First-principles data

BEEF-vdW on rev-vdW-DF2 geometries predicts that an ordered monolayer of the carboxylic acid C5H10O2 (R-COOH → RCOO* + ½ H2, R = butyl) on bare WC(0001), ending in W (5.47 molecules per nm², 2 per cell) (remark: not checked against measurements; a carboxylate has bent over, and binds through its carbon too) has a grafting energy per molecule from the vapour onto the ungrafted surface (favourable when negative) of -1.73 eV.

optB88-vdW on rev-vdW-DF2 geometries gives an ordered monolayer of the amine C10H6F17N (R-NH2 → RNH2*, R = 1H,1H,2H,2H-perfluorodecyl) on bare Ta(110) surface (2.61 molecules per nm², 1 per cell) (remark: not checked against measurements) a grafting energy per molecule from the vapour onto the ungrafted surface (favourable when negative) of -2.23 eV.

optB88-vdW on rev-vdW-DF2 geometries gives an ordered monolayer of the phosphonic acid C11H25O3P (R-PO(OH)2 → RPO3H* + ½ H2, R = undecyl) on bare Pt(111) surface (5 molecules per nm², 1 per cell) (remark: not checked against measurements; includes a rearrangement of the surface) a grafting energy per molecule from the vapour onto the ungrafted surface (favourable when negative) of -2.16 eV.

optB88-vdW on rev-vdW-DF2 geometries gives an ordered monolayer of the thiol C12H26S (R-SH → RS* + ½ H2, R = dodecyl) on bare β-Mo2N-type tetragonal W2N(001) (5.46 molecules per nm², 1 per cell) (remark: not checked against measurements; the uncoated surface has a lower, rebuilt form) a grafting energy per molecule from the vapour onto the ungrafted surface (favourable when negative) of -3.57 eV.

r2SCAN+rVV10 on rev-vdW-DF2 geometries predicts that an ordered monolayer of the phosphonic acid C4H11O3P (R-PO(OH)2 → RPO3H* + H*, R = butyl, H* on a surface anion) on bare rutile TiO2(110) (5.23 molecules per nm², 2 per cell) (remark: not checked against measurements; sensitive to the slab's thickness; not every molecule is bonded to the surface; protons moved, so the layer isn't quite the equation's product) has a grafting energy per molecule from the vapour onto the ungrafted surface (favourable when negative) of -2.35 eV.

r2SCAN+rVV10 on rev-vdW-DF2 geometries predicts that an ordered monolayer of the sulfonic acid C10H5F17O3S (R-SO3H → RSO3* + H*, R = 1H,1H,2H,2H-perfluorodecyl, H* on a surface anion) on (-111) face of bare monoclinic ZrO2 (2.25 molecules per nm², 1 per cell) (remark: not checked against measurements) has a grafting energy per molecule from the vapour onto the ungrafted surface (favourable when negative) of -4.04 eV.

rev-vdW-DF2 gives an ordered monolayer of the thiol C11H24OS (R-SH → RS* + ½ H2, R = 11-hydroxyundecyl) on bare Rh(111) (4.6 molecules per nm², 2 per cell) (remark: not checked against measurements) a grafting energy per molecule from the vapour onto the ungrafted surface (favourable when negative) of -2.90 eV, an areal reaction energy ΔE/A (uncoated surface and gas as reference, ΔE < 0 favorable) of -13.3 eV/nm² and a substrate work function before coating of 5.46 eV.

r2SCAN+rVV10 on rev-vdW-DF2 geometries predicts that an ordered monolayer of the amine C6H7N (R-NH2 → RNH2*, R = phenyl) on bare Cu(110) (3.72 molecules per nm², 1 per cell) (remark: not checked against measurements; a thicker slab binds a little more weakly) has a grafting energy per molecule from the vapour onto the ungrafted surface (favourable when negative) of -1.23 eV.